Compound  Space group  expt.  Theory  E_f [eV atom⁻¹]
NbNa2AsO6  No. 46  -  r²SCAN  -2.1
MgLi7Si8O7N9  No. 1  -  r2SCAN+rVV10  -2.0
GaSc2Au3O6  No. 12  -  r²SCAN  -2.0
TiS  Pmmn  TiS (P63/mmc): formation enthalpy = -63.4 kcal/mol (298 K)  r2SCAN+rVV10  -1.6
KSbP2S6  P21  -  r²SCAN  -0.6
ZrLu2N3  No. 194  -  r²SCAN  -2.0
Mo6HTe8  No. 148  -  r²SCAN  -0.3
Zn2ZrON2  P63mc  -  HSE  -1.2
Zn3AlAsSe3  C2221  -  r²SCAN  -0.7
BeMg3K4Te4Cl4  No. 1  -  r²SCAN  -1.5
SnBi3K3S8  No. 166  -  r2SCAN+rVV10  -0.9
orthorhombic MgSiN2  Pna21  -  DFT-LDA  -1.5